Calculated properties

near-interface H interstitial at Al2O3 on GaN(0001), interface 1: amorphous Al2O3 on the (0001) Ga-terminated face of GaN, site 3.7 Å into the Al2O3, bonded to 1 O at q = +1, to 2 Al at q = -1 / HSE06 (remark: one site in one model; its depth differs with its charge; this method missed its lab check) / ε(+1/-1) − E_VBM, GaN 2.78 eV / thermodynamic transition level (+1/-1), energy below the conduction band edge of GaN 0.43 eV / E(+1/-1) − EV, with EV of amorphous Al2O3 3.59 eV / E_CBM(a-Al2O3) − ε(+1/-1) 1.84 eV